Simulation summary

Ag2O3 (Fdd2) (+1.5% uniaxial strain along [001]) was studied in HSE06, where its calculated energy band gap equals 1.98 eV.